According to r2SCAN meta-GGA, PtRa2O2 (I4/mmm) has a formation energy of -2.00 eV/atom.
According to r²SCAN+rVV10, GeMoSe5 (P1) (non-spin-polarized) has a formation energy of -0.43 eV/atom.
At the r2SCAN meta-GGA level, In2Zn3O4 (P-3m1) shows a formation energy of -1.42 eV/atom.
According to r²SCAN+rVV10, ThAs (Fm-3m) has a formation energy of -1.60 eV/atom.
According to r2SCAN meta-GGA, Cs4LiMgFe2C12N12 (R-3m) has a formation energy of -0.30 eV/atom.
At the r²SCAN+rVV10 level, Fe2(S2)(SO4)2·22H2O (P-1) shows a formation energy of -1.09 eV/atom.
According to r²SCAN+rVV10, Ga2BiO5 (P21/c) has a formation energy of -1.74 eV/atom.
According to r2SCAN meta-GGA, UScGdO6 (Pmmn) has a formation energy of -3.62 eV/atom.
According to r2SCAN meta-GGA, Y3CuTe5 (Cm) has a formation energy of -1.40 eV/atom.
According to r2SCAN meta-GGA, Mo2YLaN6 (P21/m) has a formation energy of -1.10 eV/atom.
At the r²SCAN+U level, LiFeSO4F (P21/c) shows a formation energy of -1.98 eV/atom.
According to r2SCAN meta-GGA, TiHf2O6 (P321) has a formation energy of -3.62 eV/atom.
According to r2SCAN meta-GGA, ZrAl2BaO6 (P-1) has a formation energy of -3.44 eV/atom.
At the r2SCAN meta-GGA level, AgPtC (P-3m1) shows a formation energy of 0.29 eV/atom.
At the r2SCAN meta-GGA level, CuSc3O6 (C2/m) shows a formation energy of -3.02 eV/atom.
According to r²SCAN+U+rVV10, Nb2VO7 (P21/c) has a formation energy of -2.80 eV/atom.
At the r²SCAN+rVV10 level, Mo2Cr2Te5 (P-1) shows a formation energy of -0.30 eV/atom.
At the r2SCAN meta-GGA level, In2CuGeO6 (P21) shows a formation energy of -1.61 eV/atom.
According to r²SCAN+rVV10, NbAsS5 (P-1) has a formation energy of -0.58 eV/atom.
At the r2SCAN meta-GGA level, TiFeBa3N4 (C2/c) shows a formation energy of -1.08 eV/atom.
According to r2SCAN meta-GGA, hexagonal NiTe has a formation energy of -0.15 eV/atom. Experimentally, it has a formation enthalpy of -37.6 kJ/mol (NiAs type, 298 K).
According to r2SCAN meta-GGA, GaSiO5B (P21/c) has a formation energy of -2.50 eV/atom.
At the r2SCAN meta-GGA level, Ta5C3 (R-3m) shows a formation energy of -0.70 eV/atom.
According to r2SCAN meta-GGA, AlScCa3Sb4 (P41) has a formation energy of -0.98 eV/atom.